[r2SCAN molecular dynamics] Si(111), with one H on each top Si atom, then modified (H replaced by I: 7.8 per nm²), recoil ejection of SiI from the surface, kick along the outward normal to the group SiI as a whole, which has 3 Si-Si bonds to the surface and whose Si lies 2.45 Å below the highest atom, 1.15 nm² cell at 0 K, one trajectory after a recoil of 29.07 eV: ΔE_pot(t = 64.35 fs) = 6.52 eV, ΔE_pot(t = 74.16 fs) = 7.30 eV, ΔE_pot(t = 121.66 fs) = 8.79 eV, ΔE_pot(t = 137.27 fs) = 8.82 eV
[TASK] Ga dangling bond (backed by three N) with the Ga replaced by Si, near the interface of Si3N4 on the polar faces of GaN, 0.6 Å into the GaN from its (0001) gallium-face interface with Si3N4 (interface 1) (remark: one site in one model; the same calculation in HSE06 missed its lab check): Fermi level position above the GaN VBM where the stable charge state changes between +2 and +1 = 1.27 eV, Fermi level position above the GaN VBM where the stable charge state changes between +1 and 0 = 2.06 eV
[LAK on r2SCAN geometries] amorphous Ga-Zn oxide (Ga:Zn = 1:2), O atom (bonded to 3 Zn; 3.44 Å from the defect) at interstitial H (charge -1; as a hydroxyl; nearest metals Zn at 2.4 Å, Ga at 2.6 Å, Zn at 2.6 Å, Ga at 2.6 Å and Zn at 3.0 Å) (remark: such values missed their lab check; a learned potential made the glass; metals trap two of the electrons, and in HSE06 such forms are almost never as stable as charge +1): ¹⁷O QCC (C_Q) = 4.43 MHz
[DD-PBE0 on HSE06 geometries] alpha-quartz germania (P3_121), H in an interstitial position complexed with Ge-site Y (H_i–Y_Ge), charge +1, spin 1/2, about C1 symmetry, nucleus: Ge with 4 O at 1.72 to 1.79 Å, 1.79 Å from the atom with the most spin (remark: a lower, rearranged state exists): CQ(⁷³Ge) = 17.2 MHz, Voronoi spin population of the atom = -0.007 electrons
[PBEsol on rescaled r2SCAN geometries] Ni2Al3 (P-3m1), free-standing (11-20) slab, 0.4 nm thick,, number of atomic layers N = 2: N(EF) = 0.855 states/(eV atom)
[HSE] AlN (aluminum nitride), Al-site Sc complexed with N-site O (ScAl–ON), charge 0, spin 1/2, about C1 symmetry, nucleus: N with 4 Al at 1.87 to 1.90 Å, 3.6 Å from the atom with the most spin: site-projected net spin of p character (PAW sphere) = 0.020 electrons
[HISS] α-Al2O3 (R-3c), interstitial Mo, net spin 2 μB at charge +2 and 1 μB at charge +1 (remark: from an extrapolated curve; such barriers missed their lab check, and real ones can be far lower): electron capture barrier Eb (classical, CCD, initial charge state q = +2) = 1.28 eV
[r2SCAN+rVV10//rev-vdW-DF2] Ir(cod)Cp adsorbed on Ir(111) precovered with 5.6 NH per nm², 1.61 nm² cell, cod: 1,5-cyclooctadiene (remark: the same calculation in rev-vdW-DF2 missed its lab check on clean surfaces; the layer has a lower arrangement that the search missed; the search may have missed a lower arrangement of the layer): formation energy (against Ir(cod)Cp(g)) = -1.27 eV
[HSE06 on r2SCAN geometries] amorphous In-Ga oxide (In:Ga = 1:5), Ga atom (with a share of the trapped electrons; neighbours O at 1.90, 1.96 and 2.08 Å; nearest metal In at 2.66 Å; 1.69 Å from the defect) at an O vacancy holding one H (charge -1; as H on metal; the missing O was bonded to 1 In and 2 Ga; nearest metals Ga at 1.7 Å, In at 1.9 Å, Ga at 2.1 Å, Ga at 3.1 Å and Ga at 3.6 Å) (remark: such values missed their lab check; a learned potential made the glass; metals trap two of the electrons, and in HSE06 such forms are almost never as stable as charge +1): gallium-71 quadrupolar coupling C_Q = -38.6 MHz, asymmetry parameter η of the electric field gradient tensor = 0.43
[HSE06 ΔSCF] SiO2 on Si(001), Si atom (bonded to 1 S at 2.05 Å and 3 Si at 2.30 to 2.41 Å; bonded to the added S; 0.7 Å into the Si from the interface) at a Si dangling bond (backed by three Si, a model of the Pb1 centre) with added S (charge -1; at the interface) in a stack (remark: atoms' shifts narrowly missed their lab check; one small model of the interface; the frozen core made Si's shifts 12% too large in test molecules): ΔBE(Si 2p) vs. the interior mean of defect-free Si = -0.48 eV
[rev-vdW-DF2//r2SCAN+rVV10] hydroxylated monoclinic HfO2(-111), with 2.3 terminal OH and 2.3 bridging OH per nm², reaction O-H* + Si3H8 → O-SiH2(SiH3)* + SiH4 (first ligand exchange), calculated in a cell of 1.31 square nanometers (remark: r2SCAN+rVV10 missed its lab check on barriers): E_act (adsorbed reactants → TS) = 0.90 eV, saddle-point energy relative to the reactant asymptote = 0.14 eV, transition-state energy relative to the adsorbed products = 1.77 eV, overall energy barrier including desorption (largest rise from any state to a subsequent one) = 0.90 eV
[r2SCAN-D4/SMD//B3LYP-D4] aqueous cleavage of the Si-O bond of Si(OH)2-O in the ring Si(OH)2O(SiH2O)3 (a cluster model of SiO2) by HO2⁻ (keeping its O-O bond), 3 added explicit waters, c(etchant) = 1 mol/L, along the associative path (remark: this method missed its lab check; the change with temperature is unreliable): log10 of the Eyring rate constant per bond (s⁻¹) at 80 °C and 1 M etchant = 3.9
[GGA-PBEsol] α-quartz SiO2(0001) with 9.7 geminal silanols per nm², band of the umbrella of CH3 bonded to Si (3 modes per cell) at the reacting site after the step O-H* + SiMe3(NMe2) → O-SiMe3* + HNMe2, 1.4 nm² cell (remark: such values missed their lab check in r2SCAN+rVV10; the product may have lower forms): mean harmonic wavenumber weighted by IR intensity = 1210 cm-1
[HSE06 (relaxed in HSE06)] Cl on O's site in amorphous In-Ga-Zn oxide (In:Ga:Zn = 1:2:1), mean over sites (remark: a learned potential made the glass; not checked against measurements; a lower hop is often missed; one hop doesn't show how mobile it is): minimum hopping barrier Eb of Cl in charge state +1 = 2.15 eV
[RPBE//rev-vdW-DF2] CH adsorbed on Si-terminated tetragonal WSi2(112) precovered with 14.5 Si per nm², 1.24 nm² cell (remark: the same calculation in rev-vdW-DF2 missed its lab check on clean surfaces; the search may have missed a lower arrangement of the layer): formation energy ΔEf with respect to gaseous CH4 and H2 = 0.82 eV
[harmonic transition-state theory on optB88-vdW//rev-vdW-DF2] HCOOH(ads) → CHOH(ads) + O(ads) on Me-amd-precovered (2.5 nm⁻²) Rh(111), 1.57 nm² cell, Me-amd: N,N'-dimethylacetamidinate (remark: the same calculation in rev-vdW-DF2 missed its lab check on clean surfaces' barriers; the barrier may be too high, as the path starts above the reactants' lowest state): log10 of the forward rate constant in s⁻¹ at 200 °C = -0.4, log10 of the forward rate constant in s⁻¹ at 300 °C = 1.6, log10 of the forward rate constant in s⁻¹ at 400 °C = 3.0, log10 of the reverse rate coefficient in s⁻¹ per surface site at 300 °C, for unit coverages of the reacting species = 5.3
[harmonic transition-state theory on RPBE//rev-vdW-DF2] the reaction Al(CH3CH(CH2)CH3)3* → Al(CH3CH(CH2)CH3)2* + CH3CH(CH2)CH3* on Al-terminated RuAl(100) precovered with 3.7 Cl per nm², 1.61 nm² cell (remark: may be too fast, as any rise to the separated fragments isn't counted; the reactant is unbound in this method, so this means little): log10 of the forward rate constant in s⁻¹ at 200 °C = 7.8, log10 of the forward rate constant in s⁻¹ at 300 °C = 8.8, log10 of the forward rate constant in s⁻¹ at 400 °C = 9.5
[r2SCAN with HSE06 band edges + a hydrogenic model with r2SCAN's band mass] InN (indium(III) nitride), In-site Ir (IrIn) (remark: an unsure finite-size correction; spin-orbit coupling matters here, and is left out; less sure for a partly filled d or f shell; this method missed its lab check): transition level ε(2+/+) measured from the VBM = 0.66 eV, transition level ε(2+/+) measured down from the CBM = 0.02 eV, transition level ε(+/0) measured from the VBM = 0.67 eV, transition level ε(+/0) measured down from the CBM = 0.01 eV
[r2SCAN+rVV10//rev-vdW-DF2] reaction AlH3(N(CH3)3)* → AlH2(N(CH3)3)* + H* on Al/Co-terminated CoAl(110) precovered with 14.3 Al per nm², 0.91 nm² of surface per periodic cell (remark: the same calculation in rev-vdW-DF2 missed its lab check on clean surfaces' barriers; the barrier may be too high, as the path starts above the reactants' lowest state; the slab's lower magnetic state isn't used): ETS − EIS, with the adsorbed reactant as initial state = 0.43 eV, ETS − E(gas-phase reactant) = -1.43 eV, transition-state energy relative to that on the clean surface, both referenced to the gas phase = 2.44 eV
[TASK on r2SCAN geometries] 3C-SiC (F-43m) with Pb on 3.12% of the Si sites (1.5×10²¹ cm⁻³), periodic array of neutral dopants, at the undoped r2SCAN lattice, no spin-orbit coupling (remark: not checked against measurements): mean energy of the Pb s level in the conduction band (above the valence band edge) = 4.75 eV, bottom of the Pb s level in the conduction band (above the valence band edge) = 4.43 eV, top of the Pb s level in the conduction band (above the valence band edge) = 5.08 eV, filling of the Pb s level in the conduction band = 0.0 %, share on Pb of the Pb s level in the conduction band = 33 %
[r2SCAN on HSE06 geometries] beta-silicon nitride, Si-site Tc (TcSi), charge -2, spin 1/2, about C1 symmetry, nucleus: N with 2 Si at 1.64 Å and 1 Tc at 2.05 Å, 2.05 Å from the atom with the most spin (remark: in a test radical the isotropic part was over 25% off the all-electron value): isotropic hyperfine parameter A_iso of ¹⁴N = 1.96 MHz, dipolar hyperfine coupling T of ¹⁴N (A∥ = A_iso + 2T) = 2.65 MHz
[rev-vdW-DF2] bare Ru(0001), ordered monolayer of the sulfonic acid C10H5F17O3S (R-SO3H → RSO3* + ½ H2, R = 1H,1H,2H,2H-perfluorodecyl) (remark: not checked against measurements; a small difference, which magnifies errors): ΔE per added molecule (2.27 → 2.65 molecules/nm², ΔE < 0 favorable) = -3.5 eV, ΔE per added molecule (2.65 → 3.17 molecules/nm², ΔE < 0 favorable) = -2.7 eV
[r²SCAN] gallium zinc oxide (amorphous, 1 Ga per 1 Zn), O atom (bonded to 1 Ga and 3 Zn; to 1 Ga and 2 Zn without the defect; 3.25 Å from the defect) at an O vacancy with one H 2.2 Å away (charge -1; as H on metal; the missing O was bonded to 2 Ga and 2 Zn; the metals nearest to the vacant site are Ga at 1.4 Å, Ga at 1.6 Å, Zn at 2.1 Å, Zn at 2.6 Å and Zn at 2.7 Å) (remark: such values missed their lab check; a learned potential made the glass; metals trap two of the electrons): ¹⁷O QCC (C_Q) = 3.08 MHz, asymmetry parameter η of the electric field gradient tensor = 0.51
[rev-vdW-DF2//r2SCAN+rVV10] Cl adsorbed on clean InP(110), coverage 2.7 nm⁻², reaction 1/2 Cl2(g) → Cl(surface), simulation cell with a 1.47 nm² cross-section parallel to the surface (remark: r2SCAN+rVV10 missed its lab check on metals; a rebuilt layer, which a real surface needn't reach): mean energy of reaction for building up this coverage from zero = -1.88 eV, mean energy change of the reaction on going from 1.4 nm⁻² to this coverage = -2.06 eV
[r2SCAN+rVV10 on rescaled rev-vdW-DF2 geometries] Nb in place of one Ni atom 1.4 Å below the Al-terminated NiAl(100) surface (remark: the same calculation in rev-vdW-DF2 missed its lab check on pure metals; metastable, as a structure with a displaced host atom lies lower): E_segr from a like site at 4.3 Å depth to this site (negative if exothermic) = -1.09 eV
[B2GP-PLYP-D3(BJ)//ωB97X-D3(BJ)] dissociation of gaseous SeH(NiPr2) into SeH and NiPr2 (remark: not checked against measurements): ΔE_diss(0 K) = 1.92 eV
[LAK with a full core hole on r2SCAN geometries] indium gallium oxide (amorphous, 3 In per 1 Ga), O atom (neighbours Ga at 1.87 Å (which has 4 O), Ga at 1.92 Å (4 O), In at 2.33 Å (6 O), In at 2.34 Å (5 O); 2.58 Å from the defect) at an O vacancy (charge +2; the missing O was bonded to 2 In and 2 Ga; nearest metals Ga at 2.2 Å, Ga at 2.3 Å, In at 2.3 Å, In at 2.4 Å and Ga at 3.6 Å), broadened by 1 eV, energy scale aligned to the experimental peak of ZnO (remark: not checked against measurements; a learned potential made the glass): O K-edge XANES peak height (absolute cross section, peak 1 of 3) = 1.26 Mb, O K-edge XAS intensity at the top of peak 2 of 3 (as a cross section) = 0.64 Mb, O K-edge NEXAFS cross section at the 3rd of 3 maxima = 0.40 Mb
[ωB97M-V//ωB97X-D3(BJ)] gas-phase dissociative ionization e⁻ + Pt(OH)(dmap) → Pt(dmap) + OH⁺ + 2 e⁻, dmap: 1-dimethylamino-2-propoxo (remark: not checked against measurements): thermochemical onset at 0 K = 16.92 eV
[HSE06 on r2SCAN geometries] gallium zinc oxide (amorphous, 1 Ga per 5 Zn), O atom (neighbours Ga at 1.88 Å (which has 4 O), Zn at 1.95 Å (4 O), Zn at 1.99 Å (4 O), Zn at 2.24 Å (5 O); 2.49 Å from the defect) at an O vacancy with one H 2.4 Å away (charge -1; as H on metal; the missing O was bonded to 4 Zn; the metals nearest to the vacant site are Zn at 1.6 Å, Zn at 1.6 Å, Zn at 1.8 Å, Zn at 2.3 Å and Zn at 3.2 Å) (remark: such values missed their lab check; a learned potential made the glass; the structure isn't a minimum in HSE06; it may ionize in a larger cell; metals trap two of the electrons, and in HSE06 such forms are almost never as stable as charge +1): ¹⁷O QCC (C_Q) = -3.52 MHz, asymmetry parameter η of the electric field gradient tensor = 0.57
[r²SCAN] amorphous In-Zn oxide (In:Zn = 2:1), In atom (bonded to 5 O; to 6 O without the defect; 2.12 Å from the defect) at an O vacancy (charge 0; the missing O was bonded to 3 In and 1 Zn; nearest metals In at 1.6 Å, In at 2.1 Å, In at 2.4 Å, Zn at 2.7 Å and In at 3.7 Å) (remark: not checked against measurements; a learned potential made the glass; it may ionize in a larger cell; with the core hole its sign may differ): initial-state In 1s core-level shift (CLS) from the mean In binding energy in the defect-free film = -0.03 eV, change in the atom's initial-state In 1s binding energy on introducing the defect = 0.38 eV
[r2SCAN+rVV10] CuCl2 (001) surface, reaction Cu* + 2 Cl* + Htfac(g) → Cu vacancy + CuCl(tfac)(g) + HCl(g) (tfac = trifluoroacetylacetonate) at a top Cu atom (originally bonded to 4 Cl), simulation cell with a 1.67 nm² cross-section parallel to the surface (remark: this method missed its lab check on which materials etch; a lower magnetic state may exist): overall reaction energy per removed atom = 3.17 eV
[all-electron r2SCAN ΔSCF on r2SCAN+rVV10 geometries] gaseous ethyldimethylamine (NEtMe2), C atom (bonded to 2 H, N and C), single molecule in vacuum: C 1s binding energy shift relative to C bonded to 4 H in gas-phase CH4 = 0.36 eV